Relaxed structures from a DFT study of these cases:
- a 2-atom Mo cluster on bare monoclinic WO3(001)
- a single Mo adatom on bare monoclinic WO3(001)
- a 3-atom Mo cluster on bare monoclinic WO3(001)
- a 4-atom Mo cluster on bare monoclinic WO3(001)
- a 5-atom Mo cluster on bare monoclinic WO3(001)
- a 6-atom Mo cluster on bare monoclinic WO3(001)

They can include metastable forms and reference structures, such as a clean host or a free molecule. Learned potentials proposed many of the starting structures, and made any amorphous part.

A slab (Mo5O96W32, net moment 0.1 μB), relaxed in r2SCAN+rVV10 with the first 64 atoms held:
133
Lattice="10.4162 0 0 -0.0416 10.4161 0 0 0 34.3" pbc="T T F"
O 4.424 1.112 2
O 9.318 1.441 2.007
O 9.612 6.32 2
O 4.089 6.649 2.007
W 4.149 1.048 3.661
W 9.276 1.123 3.662
O 8.126 4.812 3.746
O 2.88 4.854 3.699
W 4.048 6.331 3.662
W 9.336 6.256 3.661
O 2.897 10.02 3.746
O 8.067 10.062 3.699
O 2.665 2.281 3.782
O 5.56 5.126 3.781
O 7.852 7.489 3.782
O 0.332 10.335 3.781
O 7.857 2.3 4.171
O 0.109 2.528 4.24
O 5.28 2.56 4.194
O 0.368 5.108 4.168
O 2.628 7.508 4.171
O 5.297 7.736 4.24
O 0.051 7.768 4.194
O 5.555 10.316 4.168
W 1.564 3.659 4.407
W 6.673 3.763 4.408
W 6.751 8.867 4.407
W 1.444 8.971 4.408
O 9.296 0.739 5.964
O 3.805 1.02 5.976
O 4.067 5.947 5.964
O 8.992 6.228 5.976
O 1.916 3.687 6.095
O 6.723 4.072 6.104
O 7.103 8.895 6.095
O 1.494 9.28 6.104
W 4.214 0.994 7.665
W 9.344 1.102 7.664
O 0.459 2.131 7.727
O 5.624 2.179 7.666
O 8.207 2.538 7.728
O 0.05 4.708 7.725
W 9.402 6.202 7.665
W 4.115 6.31 7.664
O 5.646 7.339 7.727
O 0.395 7.387 7.666
O 2.978 7.746 7.728
O 5.237 9.916 7.725
O 3.039 2.491 8.233
O 5.211 4.751 8.222
O 2.626 5.152 8.223
O 8.226 7.699 8.233
O -0.018 9.959 8.222
O 7.813 10.36 8.223
W 1.601 3.622 8.293
W 6.707 3.694 8.293
O 7.883 5.107 8.284
W 6.788 8.83 8.293
W 1.478 8.902 8.293
O 2.654 10.315 8.284
O 4.554 1.029 9.857
O 9.432 1.367 9.868
O 9.741 6.237 9.857
O 4.203 6.575 9.868
O 6.744 3.274 9.988
O 1.198 3.606 9.998
O 1.519 8.493 9.989
O 6.404 8.802 9.998
O 2.705 2.153 11.546
W 4.198 1.04 11.559
W 9.436 0.972 11.556
O 3.032 4.735 11.591
O 8.31 4.677 11.639
W 4.221 6.183 11.566
W 9.389 6.232 11.557
O 7.905 7.336 11.647
O 8.237 9.927 11.569
O 5.713 5.071 11.671
O 3.055 9.918 11.706
O 0.462 10.275 11.67
O 7.95 2.079 12.097
O 5.311 2.502 12.11
W 1.578 3.601 12.123
O 0.464 5.072 12.149
O 2.733 7.331 12.125
O 0.08 7.68 12.067
W 6.757 8.843 12.138
O 5.646 10.316 12.099
O 0.133 2.433 12.169
W 6.855 3.58 12.167
O 5.332 7.665 12.157
W 1.596 8.79 12.187
O 3.768 1.074 13.675
O 4.248 5.806 13.67
O 9.024 6.173 13.733
O 9.422 0.575 13.801
O 1.993 3.454 13.89
O 6.99 3.838 13.937
O 7.114 8.902 13.891
O 1.465 9.044 13.944
W 4.214 6.324 15.329
O 2.611 7.244 15.331
W 4.077 0.934 15.377
O 5.257 2.635 15.449
O 0.418 4.999 15.44
W 9.257 6.213 15.438
O 5.193 7.868 15.371
W 9.451 0.857 15.495
O 5.669 0.058 15.71
O 0.272 2.299 15.669
W 1.511 3.623 15.844
O 3.038 9.903 15.836
O 8.091 2.12 15.859
O 3.17 4.72 15.874
O 5.841 5.383 15.869
O 7.834 7.344 15.891
W 6.746 8.889 15.931
W 6.885 3.611 15.962
O 0.049 7.522 15.997
W 1.557 8.679 16.066
O 8.221 9.989 16.163
O 0.371 10.149 16.208
O 8.406 4.827 16.306
O 3.018 2.109 16.387
Mo 5.06 2.752 17.418
O 1.496 3.847 17.648
O 2.11 8.257 17.711
O 6.35 8.683 17.666
Mo 3.394 4.617 17.873
Mo 5.791 5.269 17.904
O 6.751 3.471 18.134
Mo 3.596 6.896 18.436
Mo 5.688 7.362 18.982

A slab (Mo5O96W32, net moment 2.1 μB), relaxed in r2SCAN+rVV10 with the first 64 atoms held:
133
Lattice="10.4162 0 0 -0.0416 10.4161 0 0 0 34.3" pbc="T T F"
O 4.424 1.112 2
O 9.318 1.441 2.007
O 9.612 6.32 2
O 4.089 6.649 2.007
W 4.149 1.048 3.661
W 9.276 1.123 3.662
O 8.126 4.812 3.746
O 2.88 4.854 3.699
W 4.048 6.331 3.662
W 9.336 6.256 3.661
O 2.897 10.02 3.746
O 8.067 10.062 3.699
O 2.665 2.281 3.782
O 5.56 5.126 3.781
O 7.852 7.489 3.782
O 0.332 10.335 3.781
O 7.857 2.3 4.171
O 0.109 2.528 4.24
O 5.28 2.56 4.194
O 0.368 5.108 4.168
O 2.628 7.508 4.171
O 5.297 7.736 4.24
O 0.051 7.768 4.194
O 5.555 10.316 4.168
W 1.564 3.659 4.407
W 6.673 3.763 4.408
W 6.751 8.867 4.407
W 1.444 8.971 4.408
O 9.296 0.739 5.964
O 3.805 1.02 5.976
O 4.067 5.947 5.964
O 8.992 6.228 5.976
O 1.916 3.687 6.095
O 6.723 4.072 6.104
O 7.103 8.895 6.095
O 1.494 9.28 6.104
W 4.214 0.994 7.665
W 9.344 1.102 7.664
O 0.459 2.131 7.727
O 5.624 2.179 7.666
O 8.207 2.538 7.728
O 0.05 4.708 7.725
W 9.402 6.202 7.665
W 4.115 6.31 7.664
O 5.646 7.339 7.727
O 0.395 7.387 7.666
O 2.978 7.746 7.728
O 5.237 9.916 7.725
O 3.039 2.491 8.233
O 5.211 4.751 8.222
O 2.626 5.152 8.223
O 8.226 7.699 8.233
O -0.018 9.959 8.222
O 7.813 10.36 8.223
W 1.601 3.622 8.293
W 6.707 3.694 8.293
O 7.883 5.107 8.284
W 6.788 8.83 8.293
W 1.478 8.902 8.293
O 2.654 10.315 8.284
O 4.554 1.029 9.857
O 9.432 1.367 9.868
O 9.741 6.237 9.857
O 4.203 6.575 9.868
O 6.745 3.275 10.003
O 1.206 3.604 9.99
O 1.498 8.47 9.985
O 6.414 8.787 10.005
W 4.17 0.995 11.555
W 9.442 0.991 11.563
O 2.726 2.167 11.587
O 3.032 4.743 11.618
W 4.199 6.199 11.562
W 9.412 6.217 11.557
O 3.046 9.87 11.578
O 8.221 9.924 11.595
O 8.295 4.695 11.663
O 5.679 5.064 11.664
O 7.911 7.321 11.657
O 0.468 10.256 11.68
O 7.955 2.088 12.1
O 5.321 2.468 12.131
W 6.814 3.573 12.081
O 0.446 5.094 12.104
O 2.724 7.311 12.123
O 0.081 7.69 12.116
W 6.784 8.812 12.149
O 5.641 10.27 12.133
O 0.143 2.425 12.161
W 1.583 3.615 12.183
O 5.336 7.633 12.191
W 1.594 8.79 12.182
O 3.659 0.896 13.573
O 9.451 0.547 13.714
O 4.216 5.726 13.788
O 1.841 3.638 13.927
O 6.92 3.945 13.91
O 9.114 6.204 13.863
O 7.214 8.717 13.916
O 1.636 9.03 13.969
O 5.817 2.012 15.083
W 4.362 0.866 15.172
O 5.336 9.778 15.18
W 9.501 0.841 15.403
W 4.215 6.044 15.469
W 9.408 6.126 15.548
O 8.47 2.415 15.622
O 3.292 2.531 15.647
O 0.604 1.98 15.688
O 0.126 4.664 15.741
O 5.719 7.144 15.734
O 3.125 7.551 15.678
W 6.962 3.513 15.761
O 0.47 7.255 15.935
W 6.837 8.687 15.9
W 1.641 8.71 16.042
O 0.145 9.878 16.03
O 2.865 10.321 15.999
O 7.959 10.3 16.023
W 1.622 3.506 16.102
O 5.233 4.527 16.217
O 7.998 4.981 16.223
O 2.746 5.056 16.154
O 8.291 7.567 16.205
Mo 4.4 2.801 17.29
O 6.474 2.677 17.483
O 6.223 9.183 17.532
O 1.948 8.912 17.803
Mo 5.853 0.741 17.881
O 1.068 3.55 17.896
Mo 3.187 0.229 18.053
Mo 2.544 2.552 18.686
Mo 4.594 1.064 19.704

A slab (Mo5O96W32, net moment 1.1 μB), relaxed in r2SCAN+rVV10 with the first 64 atoms held:
133
Lattice="10.4162 0 0 -0.0416 10.4161 0 0 0 34.3" pbc="T T F"
O 4.424 1.112 2
O 9.318 1.441 2.007
O 9.612 6.32 2
O 4.089 6.649 2.007
W 4.149 1.048 3.661
W 9.276 1.123 3.662
O 8.126 4.812 3.746
O 2.88 4.854 3.699
W 4.048 6.331 3.662
W 9.336 6.256 3.661
O 2.897 10.02 3.746
O 8.067 10.062 3.699
O 2.665 2.281 3.782
O 5.56 5.126 3.781
O 7.852 7.489 3.782
O 0.332 10.335 3.781
O 7.857 2.3 4.171
O 0.109 2.528 4.24
O 5.28 2.56 4.194
O 0.368 5.108 4.168
O 2.628 7.508 4.171
O 5.297 7.736 4.24
O 0.051 7.768 4.194
O 5.555 10.316 4.168
W 1.564 3.659 4.407
W 6.673 3.763 4.408
W 6.751 8.867 4.407
W 1.444 8.971 4.408
O 9.296 0.739 5.964
O 3.805 1.02 5.976
O 4.067 5.947 5.964
O 8.992 6.228 5.976
O 1.916 3.687 6.095
O 6.723 4.072 6.104
O 7.103 8.895 6.095
O 1.494 9.28 6.104
W 4.214 0.994 7.665
W 9.344 1.102 7.664
O 0.459 2.131 7.727
O 5.624 2.179 7.666
O 8.207 2.538 7.728
O 0.05 4.708 7.725
W 9.402 6.202 7.665
W 4.115 6.31 7.664
O 5.646 7.339 7.727
O 0.395 7.387 7.666
O 2.978 7.746 7.728
O 5.237 9.916 7.725
O 3.039 2.491 8.233
O 5.211 4.751 8.222
O 2.626 5.152 8.223
O 8.226 7.699 8.233
O -0.018 9.959 8.222
O 7.813 10.36 8.223
W 1.601 3.622 8.293
W 6.707 3.694 8.293
O 7.883 5.107 8.284
W 6.788 8.83 8.293
W 1.478 8.902 8.293
O 2.654 10.315 8.284
O 4.554 1.029 9.857
O 9.432 1.367 9.868
O 9.741 6.237 9.857
O 4.203 6.575 9.868
O 6.736 3.276 10.013
O 1.198 3.595 10.003
O 1.482 8.5 10.005
O 6.402 8.822 10.014
W 4.177 0.984 11.55
W 9.456 0.993 11.548
W 9.381 6.199 11.549
O 8.254 9.943 11.546
O 2.704 2.117 11.608
O 3.033 4.712 11.564
W 4.211 6.182 11.575
O 7.913 7.324 11.576
O 3.065 9.886 11.637
O 8.305 4.667 11.67
O 5.712 5.058 11.676
O 0.476 10.297 11.682
O 7.921 2.074 12.09
O 0.092 2.465 12.12
O 5.282 2.482 12.122
W 6.803 3.542 12.112
W 1.577 3.614 12.125
O 0.465 5.109 12.137
O 2.698 7.324 12.055
O 0.059 7.694 12.148
O 5.356 7.66 12.148
W 6.789 8.833 12.077
O 5.647 10.304 12.14
W 1.574 8.772 12.154
O 4.111 5.878 13.594
O 3.723 0.948 13.737
O 8.932 6.166 13.736
O 9.44 0.658 13.791
O 7.334 8.815 13.813
O 1.832 3.47 13.878
O 6.857 3.782 13.935
O 1.644 9.119 13.92
O 5.463 7.701 15.138
W 4.285 6.139 15.35
O 5.687 10.358 15.333
W 4.157 0.959 15.4
W 9.38 6.103 15.39
W 9.46 0.898 15.486
O 0.069 7.668 15.536
O 0.484 5.075 15.584
O 2.784 7.406 15.6
O 5.284 2.431 15.674
W 6.81 8.87 15.73
O 3.136 4.641 15.756
O 7.949 1.974 15.85
O 0.088 2.424 15.853
W 6.878 3.462 15.914
O 5.798 5.17 15.887
W 1.611 3.54 16.028
O 8.405 4.615 15.965
W 1.492 8.762 15.995
O 2.725 2.007 16.087
O 0.498 10.329 16.082
O 8.339 9.909 16.187
O 8.044 7.172 16.331
O 3.27 9.825 16.271
Mo 4.27 8.049 17.124
O 5.935 9.146 17.606
O 6.606 3.699 17.705
O 1.672 3.952 17.774
Mo 3.2 5.525 17.777
O 1.385 8.357 17.762
Mo 5.683 5.511 17.911
Mo 6.879 7.462 17.934
Mo 2.899 7.516 18.822

A slab (Mo5O96W32, net moment 0.9 μB), relaxed in r2SCAN+rVV10 with the first 64 atoms held:
133
Lattice="10.4162 0 0 -0.0416 10.4161 0 0 0 34.3" pbc="T T F"
O 4.424 1.112 2
O 9.318 1.441 2.007
O 9.612 6.32 2
O 4.089 6.649 2.007
W 4.149 1.048 3.661
W 9.276 1.123 3.662
O 8.126 4.812 3.746
O 2.88 4.854 3.699
W 4.048 6.331 3.662
W 9.336 6.256 3.661
O 2.897 10.02 3.746
O 8.067 10.062 3.699
O 2.665 2.281 3.782
O 5.56 5.126 3.781
O 7.852 7.489 3.782
O 0.332 10.335 3.781
O 7.857 2.3 4.171
O 0.109 2.528 4.24
O 5.28 2.56 4.194
O 0.368 5.108 4.168
O 2.628 7.508 4.171
O 5.297 7.736 4.24
O 0.051 7.768 4.194
O 5.555 10.316 4.168
W 1.564 3.659 4.407
W 6.673 3.763 4.408
W 6.751 8.867 4.407
W 1.444 8.971 4.408
O 9.296 0.739 5.964
O 3.805 1.02 5.976
O 4.067 5.947 5.964
O 8.992 6.228 5.976
O 1.916 3.687 6.095
O 6.723 4.072 6.104
O 7.103 8.895 6.095
O 1.494 9.28 6.104
W 4.214 0.994 7.665
W 9.344 1.102 7.664
O 0.459 2.131 7.727
O 5.624 2.179 7.666
O 8.207 2.538 7.728
O 0.05 4.708 7.725
W 9.402 6.202 7.665
W 4.115 6.31 7.664
O 5.646 7.339 7.727
O 0.395 7.387 7.666
O 2.978 7.746 7.728
O 5.237 9.916 7.725
O 3.039 2.491 8.233
O 5.211 4.751 8.222
O 2.626 5.152 8.223
O 8.226 7.699 8.233
O -0.018 9.959 8.222
O 7.813 10.36 8.223
W 1.601 3.622 8.293
W 6.707 3.694 8.293
O 7.883 5.107 8.284
W 6.788 8.83 8.293
W 1.478 8.902 8.293
O 2.654 10.315 8.284
O 4.554 1.029 9.857
O 9.432 1.367 9.868
O 9.741 6.237 9.857
O 4.203 6.575 9.868
O 6.755 3.27 10.017
O 1.206 3.618 10.006
O 1.503 8.47 10.001
O 6.414 8.796 10.025
W 4.154 1.008 11.545
W 9.395 6.223 11.548
W 9.45 0.981 11.555
O 2.711 2.16 11.565
O 3.051 4.736 11.617
O 5.704 5.081 11.642
W 4.215 6.189 11.554
O 7.899 7.313 11.637
O 3.066 9.866 11.576
O 8.246 9.915 11.592
O 8.317 4.69 11.672
O 0.496 10.28 11.665
O 7.956 2.072 12.095
O 5.311 2.477 12.124
W 1.564 3.632 12.149
W 6.82 3.559 12.054
O 0.462 5.122 12.108
O 2.722 7.296 12.118
O 0.066 7.709 12.103
W 1.597 8.774 12.14
W 6.765 8.826 12.107
O 5.654 10.29 12.132
O 0.131 2.444 12.154
O 5.323 7.646 12.188
O 3.652 0.902 13.559
O 9.467 0.549 13.698
O 4.244 5.712 13.775
O 9.111 6.217 13.846
O 1.838 3.635 13.898
O 6.924 3.941 13.878
O 7.213 8.716 13.885
O 1.639 9.025 13.931
O 5.815 2.026 15.072
W 4.365 0.87 15.153
O 5.358 9.797 15.151
W 9.515 0.857 15.385
W 4.23 6.055 15.453
W 9.414 6.127 15.529
O 8.474 2.416 15.59
O 3.312 2.55 15.615
O 3.149 7.573 15.641
O 0.608 1.987 15.682
W 6.965 3.523 15.739
O 0.127 4.673 15.707
O 5.737 7.147 15.72
O 0.49 7.249 15.919
W 6.859 8.699 15.863
W 1.645 8.712 16.008
O 0.153 9.871 16.006
O 2.864 10.326 15.964
O 7.971 10.305 16
W 1.642 3.518 16.074
O 2.745 5.083 16.121
O 5.221 4.536 16.231
O 7.999 4.998 16.199
O 8.32 7.588 16.188
Mo 4.406 2.814 17.265
O 6.477 2.674 17.468
O 6.224 9.193 17.494
O 1.958 8.913 17.77
Mo 5.854 0.743 17.855
O 1.074 3.588 17.864
Mo 3.184 0.24 18.022
Mo 2.534 2.56 18.645
Mo 4.584 1.072 19.673

A slab (Mo5O96W32, net moment 1.5 μB), relaxed in r2SCAN+rVV10 with the first 64 atoms held:
133
Lattice="10.4162 0 0 -0.0416 10.4161 0 0 0 34.3" pbc="T T F"
O 4.424 1.112 2
O 9.318 1.441 2.007
O 9.612 6.32 2
O 4.089 6.649 2.007
W 4.149 1.048 3.661
W 9.276 1.123 3.662
O 8.126 4.812 3.746
O 2.88 4.854 3.699
W 4.048 6.331 3.662
W 9.336 6.256 3.661
O 2.897 10.02 3.746
O 8.067 10.062 3.699
O 2.665 2.281 3.782
O 5.56 5.126 3.781
O 7.852 7.489 3.782
O 0.332 10.335 3.781
O 7.857 2.3 4.171
O 0.109 2.528 4.24
O 5.28 2.56 4.194
O 0.368 5.108 4.168
O 2.628 7.508 4.171
O 5.297 7.736 4.24
O 0.051 7.768 4.194
O 5.555 10.316 4.168
W 1.564 3.659 4.407
W 6.673 3.763 4.408
W 6.751 8.867 4.407
W 1.444 8.971 4.408
O 9.296 0.739 5.964
O 3.805 1.02 5.976
O 4.067 5.947 5.964
O 8.992 6.228 5.976
O 1.916 3.687 6.095
O 6.723 4.072 6.104
O 7.103 8.895 6.095
O 1.494 9.28 6.104
W 4.214 0.994 7.665
W 9.344 1.102 7.664
O 0.459 2.131 7.727
O 5.624 2.179 7.666
O 8.207 2.538 7.728
O 0.05 4.708 7.725
W 9.402 6.202 7.665
W 4.115 6.31 7.664
O 5.646 7.339 7.727
O 0.395 7.387 7.666
O 2.978 7.746 7.728
O 5.237 9.916 7.725
O 3.039 2.491 8.233
O 5.211 4.751 8.222
O 2.626 5.152 8.223
O 8.226 7.699 8.233
O -0.018 9.959 8.222
O 7.813 10.36 8.223
W 1.601 3.622 8.293
W 6.707 3.694 8.293
O 7.883 5.107 8.284
W 6.788 8.83 8.293
W 1.478 8.902 8.293
O 2.654 10.315 8.284
O 4.554 1.029 9.857
O 9.432 1.367 9.868
O 9.741 6.237 9.857
O 4.203 6.575 9.868
O 6.765 3.267 10.014
O 1.185 3.615 10.006
O 1.515 8.476 10.004
O 6.395 8.787 10.021
W 9.439 0.95 11.55
O 2.7 2.158 11.539
W 4.213 6.166 11.548
W 9.395 6.246 11.545
O 8.234 9.9 11.542
W 4.162 1.037 11.555
O 3.041 4.729 11.584
O 5.705 5.079 11.631
O 7.89 7.305 11.618
O 3.072 9.877 11.612
O 8.325 4.69 11.663
O 0.495 10.275 11.667
W 6.848 3.563 12.046
O 7.956 2.062 12.101
O 5.318 2.488 12.109
W 1.538 3.621 12.106
O 0.457 5.117 12.099
O 2.724 7.289 12.122
O 0.072 7.713 12.094
W 1.622 8.776 12.14
W 6.745 8.821 12.092
O 5.656 10.289 12.129
O 0.124 2.425 12.17
O 5.318 7.635 12.203
O 3.688 0.974 13.576
O 9.402 0.448 13.687
O 4.214 5.651 13.774
O 9.118 6.235 13.825
O 1.847 3.64 13.866
O 6.945 3.966 13.86
O 7.242 8.724 13.861
O 1.651 9.014 13.936
O 5.822 2.051 15.066
O 5.349 9.766 15.101
W 4.388 0.875 15.192
W 9.478 0.797 15.367
O 8.495 2.408 15.494
W 4.209 5.983 15.453
W 9.414 6.162 15.507
O 0.578 1.954 15.57
O 3.148 7.53 15.634
O 3.254 2.54 15.681
W 7.011 3.536 15.72
O 0.122 4.655 15.683
O 5.728 7.106 15.677
W 6.8 8.651 15.817
W 1.587 3.495 15.939
O 0.493 7.238 15.921
W 1.676 8.7 15.999
O 0.149 9.848 15.999
O 2.871 10.31 15.97
O 2.725 5.043 16.137
O 8.311 7.591 16.145
O 7.931 10.329 16.073
O 5.247 4.493 16.225
O 8.032 5.004 16.206
Mo 4.554 2.654 17.247
O 6.63 2.651 17.435
O 6.204 9.116 17.464
Mo 6.07 0.704 17.809
O 1.364 3.266 17.756
O 2.007 8.875 17.765
Mo 3.323 0.125 18.02
Mo 2.805 2.358 18.787
Mo 4.85 0.962 19.665

A slab (Mo5O96W32, net moment 0.5 μB), relaxed in r2SCAN+rVV10 with the first 64 atoms held:
133
Lattice="10.4162 0 0 -0.0416 10.4161 0 0 0 34.3" pbc="T T F"
O 4.424 1.112 2
O 9.318 1.441 2.007
O 9.612 6.32 2
O 4.089 6.649 2.007
W 4.149 1.048 3.661
W 9.276 1.123 3.662
O 8.126 4.812 3.746
O 2.88 4.854 3.699
W 4.048 6.331 3.662
W 9.336 6.256 3.661
O 2.897 10.02 3.746
O 8.067 10.062 3.699
O 2.665 2.281 3.782
O 5.56 5.126 3.781
O 7.852 7.489 3.782
O 0.332 10.335 3.781
O 7.857 2.3 4.171
O 0.109 2.528 4.24
O 5.28 2.56 4.194
O 0.368 5.108 4.168
O 2.628 7.508 4.171
O 5.297 7.736 4.24
O 0.051 7.768 4.194
O 5.555 10.316 4.168
W 1.564 3.659 4.407
W 6.673 3.763 4.408
W 6.751 8.867 4.407
W 1.444 8.971 4.408
O 9.296 0.739 5.964
O 3.805 1.02 5.976
O 4.067 5.947 5.964
O 8.992 6.228 5.976
O 1.916 3.687 6.095
O 6.723 4.072 6.104
O 7.103 8.895 6.095
O 1.494 9.28 6.104
W 4.214 0.994 7.665
W 9.344 1.102 7.664
O 0.459 2.131 7.727
O 5.624 2.179 7.666
O 8.207 2.538 7.728
O 0.05 4.708 7.725
W 9.402 6.202 7.665
W 4.115 6.31 7.664
O 5.646 7.339 7.727
O 0.395 7.387 7.666
O 2.978 7.746 7.728
O 5.237 9.916 7.725
O 3.039 2.491 8.233
O 5.211 4.751 8.222
O 2.626 5.152 8.223
O 8.226 7.699 8.233
O -0.018 9.959 8.222
O 7.813 10.36 8.223
W 1.601 3.622 8.293
W 6.707 3.694 8.293
O 7.883 5.107 8.284
W 6.788 8.83 8.293
W 1.478 8.902 8.293
O 2.654 10.315 8.284
O 4.554 1.029 9.857
O 9.432 1.367 9.868
O 9.741 6.237 9.857
O 4.203 6.575 9.868
O 6.75 3.266 9.999
O 1.197 3.617 10.016
O 1.523 8.491 10.002
O 6.402 8.813 10.013
W 9.451 0.964 11.548
O 2.696 2.143 11.536
W 9.372 6.233 11.549
W 4.185 1.042 11.552
O 3.048 4.73 11.602
O 8.325 4.668 11.623
O 5.732 5.08 11.64
W 4.242 6.175 11.558
O 7.892 7.329 11.63
O 8.253 9.918 11.57
O 3.067 9.91 11.702
O 0.478 10.283 11.654
O 7.944 2.059 12.092
O 5.302 2.513 12.096
W 1.564 3.614 12.082
W 6.861 3.561 12.129
O 2.732 7.315 12.125
O 0.071 7.685 12.068
W 6.748 8.856 12.104
O 5.652 10.334 12.101
O 0.121 2.443 12.161
O 0.471 5.089 12.15
O 5.325 7.673 12.156
W 1.602 8.77 12.153
O 3.768 1.078 13.67
O 4.282 5.796 13.664
O 8.998 6.158 13.714
O 9.434 0.564 13.79
O 1.976 3.437 13.865
O 6.991 3.849 13.896
O 7.117 8.906 13.867
O 1.476 9.044 13.916
W 4.228 6.322 15.322
O 2.625 7.249 15.282
W 4.074 0.921 15.374
O 5.24 2.675 15.39
O 0.416 4.992 15.381
W 9.245 6.206 15.419
O 5.191 7.881 15.359
W 9.448 0.852 15.483
O 5.694 0.079 15.666
O 0.264 2.288 15.704
O 8.079 2.122 15.789
W 1.508 3.622 15.798
O 3.161 4.724 15.834
O 3.052 9.893 15.842
W 6.879 3.61 15.925
O 5.868 5.404 15.855
O 7.846 7.356 15.862
W 6.75 8.899 15.896
O 0.057 7.499 15.976
W 1.556 8.662 16.024
O 8.228 10.001 16.185
O 0.38 10.135 16.166
O 8.417 4.827 16.298
O 3.016 2.125 16.355
Mo 5.049 2.75 17.341
O 1.496 3.87 17.607
O 6.341 8.676 17.628
O 2.106 8.233 17.67
Mo 3.382 4.63 17.834
Mo 5.786 5.257 17.887
O 6.754 3.447 18.074
Mo 3.602 6.899 18.409
Mo 5.71 7.349 18.948

A slab (Mo5O96W32, net moment 0.3 μB), relaxed in PBEsol with the first 64 atoms held:
133
Lattice="10.4162 0 0 -0.0416 10.4161 0 0 0 34.3" pbc="T T F"
O 4.424 1.112 2
O 9.318 1.441 2.007
O 9.612 6.32 2
O 4.089 6.649 2.007
W 4.149 1.048 3.661
W 9.276 1.123 3.662
O 8.126 4.812 3.746
O 2.88 4.854 3.699
W 4.048 6.331 3.662
W 9.336 6.256 3.661
O 2.897 10.02 3.746
O 8.067 10.062 3.699
O 2.665 2.281 3.782
O 5.56 5.126 3.781
O 7.852 7.489 3.782
O 0.332 10.335 3.781
O 7.857 2.3 4.171
O 0.109 2.528 4.24
O 5.28 2.56 4.194
O 0.368 5.108 4.168
O 2.628 7.508 4.171
O 5.297 7.736 4.24
O 0.051 7.768 4.194
O 5.555 10.316 4.168
W 1.564 3.659 4.407
W 6.673 3.763 4.408
W 6.751 8.867 4.407
W 1.444 8.971 4.408
O 9.296 0.739 5.964
O 3.805 1.02 5.976
O 4.067 5.947 5.964
O 8.992 6.228 5.976
O 1.916 3.687 6.095
O 6.723 4.072 6.104
O 7.103 8.895 6.095
O 1.494 9.28 6.104
W 4.214 0.994 7.665
W 9.344 1.102 7.664
O 0.459 2.131 7.727
O 5.624 2.179 7.666
O 8.207 2.538 7.728
O 0.05 4.708 7.725
W 9.402 6.202 7.665
W 4.115 6.31 7.664
O 5.646 7.339 7.727
O 0.395 7.387 7.666
O 2.978 7.746 7.728
O 5.237 9.916 7.725
O 3.039 2.491 8.233
O 5.211 4.751 8.222
O 2.626 5.152 8.223
O 8.226 7.699 8.233
O -0.018 9.959 8.222
O 7.813 10.36 8.223
W 1.601 3.622 8.293
W 6.707 3.694 8.293
O 7.883 5.107 8.284
W 6.788 8.83 8.293
W 1.478 8.902 8.293
O 2.654 10.315 8.284
O 4.554 1.029 9.857
O 9.432 1.367 9.868
O 9.741 6.237 9.857
O 4.203 6.575 9.868
O 6.75 3.3 10.016
O 1.24 3.614 10.033
O 1.522 8.524 10.018
O 6.446 8.807 10.03
W 4.232 1.021 11.569
W 9.438 1.01 11.566
O 2.716 2.145 11.597
O 8.323 4.685 11.648
W 4.227 6.223 11.579
W 9.417 6.212 11.567
O 8.274 9.929 11.62
O 3.063 4.741 11.67
O 5.726 5.098 11.686
O 7.917 7.335 11.705
O 3.069 9.926 11.732
O 0.477 10.306 11.695
O 7.945 2.082 12.08
O 0.124 2.462 12.146
O 5.311 2.518 12.09
W 1.604 3.596 12.092
W 6.841 3.598 12.133
O 0.487 5.092 12.132
O 2.733 7.34 12.105
O 0.082 7.692 12.058
O 5.333 7.693 12.144
W 6.792 8.84 12.11
O 5.674 10.337 12.068
W 1.582 8.807 12.153
O 3.856 1.079 13.683
O 4.292 5.88 13.682
O 9.077 6.149 13.737
O 9.447 0.644 13.82
O 1.922 3.418 13.913
O 6.987 3.841 13.919
O 7.071 8.948 13.903
O 1.459 9.024 13.938
O 2.634 7.274 15.289
W 4.095 0.946 15.404
O 5.239 2.699 15.424
W 4.24 6.348 15.366
O 5.197 7.909 15.439
W 9.449 0.882 15.526
O 0.415 4.977 15.462
W 9.269 6.215 15.455
O 5.683 0.103 15.791
O 8.08 2.155 15.816
O 0.276 2.283 15.846
W 1.529 3.616 15.848
O 3.167 4.739 15.826
O 5.896 5.424 15.844
O 7.875 7.386 15.841
O 3.028 9.932 15.825
W 6.889 3.64 15.935
W 6.767 8.92 15.917
O 0.084 7.484 16.045
W 1.567 8.676 16.02
O 8.234 10.038 16.234
O 0.37 10.128 16.169
O 8.41 4.85 16.334
O 3.046 2.149 16.412
Mo 5.034 2.795 17.357
O 1.553 3.892 17.676
O 2.175 8.252 17.667
O 6.396 8.631 17.665
Mo 3.393 4.68 17.809
Mo 5.806 5.285 17.869
O 6.731 3.489 18.1
Mo 3.633 6.946 18.396
Mo 5.746 7.367 18.979
